DFT results

URhIn in P-62m / DFT (PBEsol) / formation energy from the elements -0.2 eV/atom
Co2Ni2In2BiSb in Pm / DFT (PBEsol) / formation energy from the elements 0.0 eV/atom
Mg3Y3AgCuZn in P-6 / SCAN (remark: doubtful: it includes the strain energy of another functional's geometry) / formation energy from the elements -0.4 eV/atom
SnC2N2Se2 in P-1 / r2SCAN+rVV10 / formation energy from the elements 0.2 eV/atom
Mg5ZrTa3 in C2/m, C2/m site ordering, fraction of unlike pairs = 43% / HSE06 hybrid DFT (remark: doubtful: it includes the strain energy of another functional's geometry) / formation energy from the elements 0.1 eV/atom
AuIn3As2S2 in P-4m2 / r2SCAN meta-GGA / formation energy from the elements -0.4 eV/atom
Mg2AgGaSeS3 in Cm / HSE06 hybrid DFT / formation energy from the elements -1.1 eV/atom
MgO2 in Pa-3 / r2SCAN+D4 / formation energy from the elements -2.0 eV/atom; vs expt.: formation enthalpy = -148.9 kcal/mol (298 K)